Calculated properties

r2SCAN + spin-orbit coupling predicts that SrMoO₃(HAsO₄)·H₂O (C2/c, monoclinic) has an energy separation of the spin-split valence bands of 0.00 meV, a valence-band spin-splitting strength αv of 0.00 eV Å, a conduction-band spin splitting Δc of 0.00 meV and a spin-splitting parameter α of the conduction band of 0.00 eV Å.
r2SCAN + spin-orbit coupling predicts that RbNaCu₂I₄ (I222, orthorhombic) has an energy separation of the spin-split valence bands of 23 meV, a valence-band spin-splitting strength αv of 0.17 eV Å and a conduction-band spin splitting Δc of 0.00 meV.
r2SCAN + spin-orbit coupling gives AgCuSe (Cmcm, orthorhombic) an energy separation of the spin-split valence bands of 0.00 meV, a valence-band spin-splitting strength αv of 0.00 eV Å, a conduction-band spin splitting Δc of 0.00 meV and a spin-splitting parameter α of the conduction band of 0.00 eV Å.
r2SCAN + spin-orbit coupling gives Cs₃AgO₂ (Pnnm, orthorhombic) an energy separation of the spin-split valence bands of 0.00 meV, a valence-band spin-splitting strength αv of 0.00 eV Å, a conduction-band spin splitting Δc of 0.00 meV and a spin-splitting parameter α of the conduction band of 0.00 eV Å.
r2SCAN + spin-orbit coupling gives LiP2 (P21/c) an energy separation of the spin-split valence bands of 0.00 meV, a valence-band spin-splitting strength αv of 0.00 eV Å, a conduction-band spin splitting Δc of 0.00 meV and a spin-splitting parameter α of the conduction band of 0.00 eV Å.
r2SCAN + spin-orbit coupling predicts that TlInP₂S₇ (C2, monoclinic) has an energy separation of the spin-split valence bands of 6 meV, a conduction-band spin splitting Δc of 15 meV and a spin-splitting parameter α of the conduction band of 0.25 eV Å.
r2SCAN + spin-orbit coupling gives Nb₃SeICl₆ (P3m1, trigonal) an energy separation of the spin-split valence bands of 8 meV, a valence-band spin-splitting strength αv of 0.09 eV Å and a conduction-band spin splitting Δc of 0.00 meV.
r2SCAN + spin-orbit coupling predicts that Ba₂In₂Se₅ (Pbca, orthorhombic) has an energy separation of the spin-split valence bands of 0.00 meV, a valence-band spin-splitting strength αv of 0.00 eV Å, a conduction-band spin splitting Δc of 0.00 meV and a spin-splitting parameter α of the conduction band of 0.00 eV Å.
r2SCAN + spin-orbit coupling predicts that Na6PbI8 (Fm-3m) has an energy separation of the spin-split valence bands of 0.00 meV, a valence-band spin-splitting strength αv of 0.00 eV Å, a conduction-band spin splitting Δc of 0.00 meV and a spin-splitting parameter α of the conduction band of 0.00 eV Å.
r2SCAN + spin-orbit coupling predicts that Ba₂CrN₃ (P1̄, triclinic) has an energy separation of the spin-split valence bands of 0.00 meV, a valence-band spin-splitting strength αv of 0.00 eV Å, a conduction-band spin splitting Δc of 0.00 meV and a spin-splitting parameter α of the conduction band of 0.00 eV Å.
r2SCAN + spin-orbit coupling predicts that Tl₃Ca₂SbO₆ (C2/m, monoclinic) has an energy separation of the spin-split valence bands of 0.00 meV, a valence-band spin-splitting strength αv of 0.00 eV Å, a conduction-band spin splitting Δc of 0.00 meV and a spin-splitting parameter α of the conduction band of 0.00 eV Å.
r2SCAN + spin-orbit coupling gives C₃H₈NNaO₆S (P2₁/c, monoclinic) an energy separation of the spin-split valence bands of 0.00 meV, a valence-band spin-splitting strength αv of 0.00 eV Å, a conduction-band spin splitting Δc of 0.00 meV and a spin-splitting parameter α of the conduction band of 0.00 eV Å.
r2SCAN + spin-orbit coupling gives Fr₂Mg₂Te₃ (C2/m, monoclinic) an energy separation of the spin-split valence bands of 0.00 meV, a valence-band spin-splitting strength αv of 0.00 eV Å, a conduction-band spin splitting Δc of 0.00 meV and a spin-splitting parameter α of the conduction band of 0.00 eV Å.
r2SCAN + spin-orbit coupling predicts that LiIr(SO₄)₂ (C2/m, monoclinic) has an energy separation of the spin-split valence bands of 0.00 meV, a valence-band spin-splitting strength αv of 0.00 eV Å, a conduction-band spin splitting Δc of 0.00 meV and a spin-splitting parameter α of the conduction band of 0.00 eV Å.
r2SCAN + spin-orbit coupling predicts that C₄H₈CdO₆ (P2₁/c, monoclinic) has an energy separation of the spin-split valence bands of 0.00 meV, a valence-band spin-splitting strength αv of 0.00 eV Å, a conduction-band spin splitting Δc of 0.00 meV and a spin-splitting parameter α of the conduction band of 0.00 eV Å.
r2SCAN + spin-orbit coupling gives C₁₂H₇Cl₄NO₂S (P1̄, triclinic) an energy separation of the spin-split valence bands of 0.00 meV, a valence-band spin-splitting strength αv of 0.00 eV Å, a conduction-band spin splitting Δc of 0.00 meV and a spin-splitting parameter α of the conduction band of 0.00 eV Å.
r2SCAN + spin-orbit coupling predicts that In₃Al₅O₁₂ (Ia3̄d, cubic) has an energy separation of the spin-split valence bands of 0.00 meV, a valence-band spin-splitting strength αv of 0.00 eV Å, a conduction-band spin splitting Δc of 0.00 meV and a spin-splitting parameter α of the conduction band of 0.00 eV Å.
r2SCAN + spin-orbit coupling predicts that Li2PtH4 (I4/mmm) has an energy separation of the spin-split valence bands of 0.00 meV, a valence-band spin-splitting strength αv of 0.00 eV Å, a conduction-band spin splitting Δc of 0.00 meV and a spin-splitting parameter α of the conduction band of 0.00 eV Å.
r2SCAN + spin-orbit coupling predicts that Ba₂In₅P₅ (Pnma, orthorhombic) has an energy separation of the spin-split valence bands of 0.00 meV, a valence-band spin-splitting strength αv of 0.00 eV Å, a conduction-band spin splitting Δc of 0.00 meV and a spin-splitting parameter α of the conduction band of 0.00 eV Å.
r2SCAN + spin-orbit coupling gives LiCaAcSe3 (P21/m) an energy separation of the spin-split valence bands of 0.00 meV, a valence-band spin-splitting strength αv of 0.00 eV Å, a conduction-band spin splitting Δc of 0.00 meV and a spin-splitting parameter α of the conduction band of 0.00 eV Å.
r2SCAN + spin-orbit coupling gives Tl₅AcS₄ (C2/m, monoclinic) an energy separation of the spin-split valence bands of 0.00 meV, a valence-band spin-splitting strength αv of 0.00 eV Å, a conduction-band spin splitting Δc of 0.00 meV and a spin-splitting parameter α of the conduction band of 0.00 eV Å.
r2SCAN + spin-orbit coupling gives Nb2RuPtSn2 (I-42d) an energy separation of the spin-split valence bands of 8 meV, a valence-band spin-splitting strength αv of 0.21 eV Å and a conduction-band spin splitting Δc of 0.00 meV.
r2SCAN + spin-orbit coupling gives Rb₂Li₁₄Hf₃O₁₄ (Immm, orthorhombic) an energy separation of the spin-split valence bands of 0.00 meV, a valence-band spin-splitting strength αv of 0.00 eV Å, a conduction-band spin splitting Δc of 0.00 meV and a spin-splitting parameter α of the conduction band of 0.00 eV Å.
r2SCAN + spin-orbit coupling gives Tl₂GeCl₄F₂ (C2/m, monoclinic) an energy separation of the spin-split valence bands of 0.00 meV, a valence-band spin-splitting strength αv of 0.00 eV Å, a conduction-band spin splitting Δc of 0.00 meV and a spin-splitting parameter α of the conduction band of 0.00 eV Å.